DFT results

According to r²SCAN, an O atom (neighbours Ga at 1.94 Å (which has 5 O), In at 2.16 Å (6 O), In at 2.20 Å (4 O), In at 2.21 Å (5 O); 3.19 Å from the defect) at an O vacancy holding one H (charge 0; as H on metal; the missing O was bonded to 1 In, 1 Ga and 1 Zn; nearest metals Ga at 1.9 Å, Zn at 2.3 Å, In at 2.3 Å, Zn at 2.7 Å and In at 3.2 Å) in low-density a-InGaZnO4 (ρ = 5.24 g/cm³) (remark: a learned potential made the glass; it may ionize in a larger cell; this form is never the stable one in HSE06) has a net s spin on the atom (in its PAW sphere) of 0.009 electrons and a net p spin on the atom (in its PAW sphere) of 0.047 electrons.